DFT results

Task: estimate the r²SCAN result for VRuAs in F-43m.
Answer: high-frequency dielectric constant ε∞ 25.4, lattice contribution to the static dielectric constant 19.5, refractive index 5.04, birefringence 0.000, R (below Eg) 0.448 and high-frequency polarizability α∞ 10.1 Å³ per formula unit